First-principles data

- free-standing (101) slab of tetragonal (P42/nmc) ZrO₂ with 5 cation layers, orientation given for a 3.6 × 3.6 × 5.2 Å bulk cell, each surface carrying 3 adsorbed HCl per 45 Å²: r2SCAN+rVV10 (remark: not checked against measurements) surface energy (mean of both faces, relative to the crystal and free HCl at 0 K) -0.14 J/m², energy relative to the bulk monoclinic (P21/c) phase and free HCl at 0 K 20.7 meV per cation, energy of the crystal that it was cut from relative to the bulk monoclinic (P21/c) phase 60.9 meV per cation, energy change from the bare film (per HCl taken up, negative if favorable) -1.516 eV
- substrate-free HfO₂ film 6 cation layers thick, cut parallel to the (010) plane of the monoclinic P21/c crystal, per face and per 26 Å² cell: 2 O exchanged, each for 2 F: PBEsol on r2SCAN+rVV10 geometries (remark: not checked against measurements) surface energy (mean of both faces, relative to the crystal and free HF and H2O at 0 K) -1.00 J/m², energy relative to the bulk monoclinic (P21/c) phase and free HF and H2O at 0 K -274.3 meV per cation, energy change from the bare film (per O replaced by 2 F, taking up HF and giving off H2O, negative if favorable) -2.038 eV, magnitude of the difference between its faces' vacuum levels 0.00 eV
- free-standing (112) slab of tetragonal (P42/nmc) Hf₀.₅Zr₀.₅O₂ with 8 cation layers, Miller indices referred to a 3.6 × 3.6 × 5.2 Å cell, alternating Hf and Zr planes, 3 H₂O adsorbed per 37 Å² cell on each surface: PBEsol on r2SCAN+rVV10 geometries (remark: the same calculation in r2SCAN+rVV10 missed its lab check; it may have no barrier to the lower form; only metastable) surface energy (mean of both faces, relative to the crystal and free H2O at 0 K) -0.33 J/m²